Simulation summary

r2SCAN+U run on rubidium barium vanadium fluoride (RbBa2VF8) in P2/m, No. 10 finished: heat of formation = -3.6 eV/atom
r2SCAN+rVV10 run on C13H8Br2O in Ccc2, No. 37 finished: heat of formation = 0.0 eV/atom
r2SCAN run on mullite-type Al2Ga2Bi2O9 finished: heat of formation = -2.3 eV/atom
r2SCAN+rVV10 run on C4H10N4O2 in C2/c, No. 15 finished: heat of formation = -0.1 eV/atom
r2SCAN run on Cu4Au4Zn in I4/mmm finished: heat of formation = -0.1 eV/atom
r2SCAN run on Sr2Pt3Zn5 intermetallic in Ibam, No. 72 finished: heat of formation = -0.6 eV/atom
r2SCAN run on Pa2O4Se in R-3m, No. 166 finished: heat of formation = -3.4 eV/atom
r2SCAN+rVV10 run on neodymium terbium chloride (NdTbCl3) in C2/m, No. 12 finished: heat of formation = -2.2 eV/atom
r2SCAN run on Sr2PdO8H8 in P2_1/c, No. 14 finished: heat of formation = -1.5 eV/atom
r2SCAN+rVV10 run on C17H16BrClN2Pt in P-1 finished: heat of formation = 0.0 eV/atom
r2SCAN run on Zr2Ni2Ga intermetallic in Immm, No. 71 finished: heat of formation = -0.6 eV/atom
r2SCAN run on Sr3Au8Al3 intermetallic in C2/m, No. 12 finished: heat of formation = -0.7 eV/atom
r2SCAN+rVV10 run on TlNF in P2_1/c, No. 14 finished: heat of formation = -1.2 eV/atom
r2SCAN run on tantalum vanadium cobalt germanide (TaVCo2Ge2) in Pm, No. 6 finished: heat of formation = -0.4 eV/atom
r2SCAN run on sodium lead magnesium oxide (Na2Pb2MgO6) in C2/m, No. 12 finished: heat of formation = -1.6 eV/atom
r2SCAN run on lanthanum nickel germanide (La2NiGe2) in C2/m, No. 12 finished: heat of formation = -0.8 eV/atom
r2SCAN run on AuKCO3 in Ibca, No. 73 finished: heat of formation = -1.4 eV/atom
r2SCAN run on copper gold germanide (CuAu8Ge2) in C2/m, No. 12 finished: heat of formation = 0.1 eV/atom
r2SCAN run on Y2FeGa intermetallic in P4/mmm, No. 123 finished: heat of formation = -0.2 eV/atom
r2SCAN run on Rh2CrGe in I4/mmm finished: heat of formation = -0.4 eV/atom
r2SCAN+rVV10 run on C13H17NO4S in P2_1, No. 4 finished: heat of formation = -0.2 eV/atom
r2SCAN+U+rVV10 run on Cs3TiCl6 in C2/c finished: heat of formation = -2.2 eV/atom
r2SCAN run on PuSeS in P2_1/c, No. 14 finished: heat of formation = -1.8 eV/atom
r2SCAN run on WNi3Rh4 intermetallic in Pmma, No. 51 finished: heat of formation = -0.1 eV/atom